Calculated properties

With DFT (LDA), we obtain for SrCaCd2 (Fm-3m) an electronic DOS in a window of about ±0.2 eV centered on the Fermi energy of 0.665 states/eV per atom and a mean Fermi velocity ⟨vF⟩ of 5.653 10⁵ m/s.

Calculations on MgNY₃ (Pm3̄m, cubic) with DFT-PBEsol yield an electronic DOS in a window of about ±0.2 eV centered on the Fermi energy of 1.059 states/eV per atom, a Hill-averaged shear modulus GH of 50.86 GPa, a Hill Young's modulus EH of 125.1 GPa, a second-order elastic constant C11 of 138.4 GPa, a second-order elastic constant C12 of 46.46 GPa and a second-order elastic constant C44 of 54.41 GPa.

Calculations on Au₂HfPt (P4/mmm, tetragonal) with DFT (LDA) yield an electronic DOS in a window of about ±0.2 eV centered on the Fermi energy of 0.971 states/eV per atom and a mean Fermi velocity ⟨vF⟩ of 2.987 10⁵ m/s.

With AM05, we obtain for delta-Al₃Ni₂ (+2.25% shear, axes [0001] and [112̄0]) an electronic DOS in a window of about ±0.2 eV centered on the Fermi energy of 0.266 states/eV per atom.

With DFT (r2SCAN), we obtain for GeSbSc₂ (R3̄m, rhombohedral) an electronic DOS in a window of about ±0.2 eV centered on the Fermi energy of 0.531 states/eV per atom and a mean Fermi velocity ⟨vF⟩ of 5.272 10⁵ m/s.

With DFT (r2SCAN), we obtain for SrPdNi4 (P-6m2) an electronic DOS in a window of about ±0.2 eV centered on the Fermi energy of 0.829 states/eV per atom, a DOS spin polarization near EF of -68.97 % and a max. atomic spin moment ms of 0.682 Bohr magnetons.

With hybrid DFT (HSE06), we obtain for SrCaMg4Al2Sn2 (Amm2) an electronic DOS in a window of about ±0.2 eV centered on the Fermi energy of 0.225 states/eV per atom.

Calculations on orthorhombic NiGe (Pnma) (+1.6% biaxial strain in the (010) plane, other dimensions held) with DFT (r2SCAN) yield an electronic DOS in a window of about ±0.2 eV centered on the Fermi energy of 0.324 states/eV per atom, an E_strain of 6.396 meV/atom and a mean in-plane normal stress in the tension-positive convention of 4.615 GPa.

Calculations on TiAl2 (Cmmm) with DFT (LDA) yield an electronic DOS in a window of about ±0.2 eV centered on the Fermi energy of 0.425 states/eV per atom.

With DFT-PBEsol, we obtain for CaGaGeRh₃ (P6̄m2, hexagonal) an electronic DOS in a window of about ±0.2 eV centered on the Fermi energy of 0.481 states/eV per atom, a Hill-averaged shear modulus GH of 74.12 GPa, a Hill Young's modulus EH of 190.6 GPa, a second-order elastic constant C11 of 218.9 GPa, a second-order elastic constant C12 of 74.83 GPa and a second-order elastic constant C13 of 124.8 GPa.

With DFT-PBEsol, we obtain for F₂FeO₂Sr₂ (I4/mmm, tetragonal) an electronic DOS in a window of about ±0.2 eV centered on the Fermi energy of 0.328 states/eV per atom, a DOS spin polarization near EF of -72.94 %, a Hill-averaged shear modulus GH of 52.20 GPa, a Hill Young's modulus EH of 132.6 GPa, a second-order elastic constant C11 of 172.8 GPa and a second-order elastic constant C12 of 76.13 GPa.

With HISS, we obtain for Mo₄NbTa (Cmmm, orthorhombic) (+1.5% shear, axes [100] and [001]) an electronic DOS in a window of about ±0.2 eV centered on the Fermi energy of 0.329 states/eV per atom, an E_strain of 1.836 meV/atom and a shear stress τ of 2.460 GPa.

With rev-vdW-DF2, we obtain for Nb₃Pd (Pm3̄n, cubic) an electronic DOS in a window of about ±0.2 eV centered on the Fermi energy of 1.193 states/eV per atom.

Calculations on B₂Ru₂Tb (I4/mmm, tetragonal) (-1% [110] uniaxial strain) with DFT (r2SCAN) yield an electronic DOS in a window of about ±0.2 eV centered on the Fermi energy of 1.240 states/eV per atom, a DOS spin polarization near EF of -62.99 % and a max. atomic spin moment ms of 5.992 Bohr magnetons.

With DFT (r2SCAN), we obtain for TiZrV2Si2 (I4mm) an electronic DOS in a window of about ±0.2 eV centered on the Fermi energy of 0.516 states/eV per atom.

Calculations on Cr4Ru (I4/m) (+1% biaxial strain in the (001) plane) with revTPSS yield an electronic DOS in a window of about ±0.2 eV centered on the Fermi energy of 1.162 states/eV per atom.

With mBEEF, we obtain for Ti3S (R-3c) an electronic DOS in a window of about ±0.2 eV centered on the Fermi energy of 0.946 states/eV per atom.

Calculations on Pt₈Re (I4/mmm, tetragonal) with DFT (r2SCAN) yield an electronic DOS in a window of about ±0.2 eV centered on the Fermi energy of 1.204 states/eV per atom.

With DFT (r2SCAN), we obtain for AsInZr₂ (R3m, rhombohedral) an electronic DOS in a window of about ±0.2 eV centered on the Fermi energy of 0.506 states/eV per atom and a mean Fermi velocity ⟨vF⟩ of 3.941 10⁵ m/s.

Calculations on Co2MnAl (P4/mmm) with hybrid DFT (HSE06) yield an electronic DOS in a window of about ±0.2 eV centered on the Fermi energy of 0.365 states/eV per atom, a DOS spin polarization near EF of -32.98 % and a max. atomic spin moment ms of 3.813 Bohr magnetons.

Calculations on Co₂PdSn₄ (R3̄m, rhombohedral) (+0.75% isotropic strain within the (0001) plane) with DFT (r2SCAN) yield an electronic DOS in a window of about ±0.2 eV centered on the Fermi energy of 0.589 states/eV per atom, an E_strain of 1.262 meV/atom and a mean in-plane normal stress in the tension-positive convention of 1.393 GPa.

With DFT-PBEsol, we obtain for Ag5Sn (C2) an electronic DOS in a window of about ±0.2 eV centered on the Fermi energy of 0.273 states/eV per atom, a Hill-averaged shear modulus GH of 27.86 GPa, a Hill Young's modulus EH of 76.97 GPa, an isotropically averaged Drude plasma energy of 6.315 eV, a directionally averaged resistivity–mean free path product of 12.51 10⁻¹⁶ Ω m² and a polycrystalline Poisson's ratio ν (Hill average) of 0.381.

Calculations on Au₂YZn₃ (P6/mmm, hexagonal) (cell parameters taken from YNi₂Zn₃) with SOGGA yield an electronic DOS in a window of about ±0.2 eV centered on the Fermi energy of 0.408 states/eV per atom.

Calculations on NiSiSr (P4/nmm, tetragonal) (+0.5% isotropic strain within the (001) plane) with DFT-PBEsol yield an electronic DOS in a window of about ±0.2 eV centered on the Fermi energy of 0.615 states/eV per atom, an E_strain of 0.409 meV/atom and a mean in-plane normal stress in the tension-positive convention of 0.395 GPa.